r²SCAN and HSE06 run on trigonal Eu2H3Br (space group P-3m1, No. 164) finished: band center of the strongest IR absorption = 492 1/cm, integrated molar absorption coefficient of the strongest IR band = 7295 km/mol, infrared intensity sum = 10859 km/mol, highest polar LO phonon frequency = 1101 1/cm
r²SCAN+rVV10 and r²SCAN run on monoclinic CaB2N2H10 (calcium amidoborane) (space group C2, No. 5) finished: band center of the strongest IR absorption = 2374 1/cm, integrated molar absorption coefficient of the strongest IR band = 890 km/mol, infrared intensity sum = 5847 km/mol, highest polar LO phonon frequency = 3528 1/cm
r²SCAN+U and HSE06 run on Ba2SnVO6 (space group I4/mmm) finished: band center of the strongest IR absorption = 257 1/cm, integrated molar absorption coefficient of the strongest IR band = 4160 km/mol, infrared intensity sum = 12763 km/mol, highest polar LO phonon frequency = 744 1/cm
r2SCAN meta-GGA run on orthorhombic Cu2GeS3 (copper germanium sulphide) (space group Cmc21, No. 36) finished: band center of the strongest IR absorption = 404 1/cm, integrated molar absorption coefficient of the strongest IR band = 242 km/mol, infrared intensity sum = 1227 km/mol, highest polar LO phonon frequency = 418 1/cm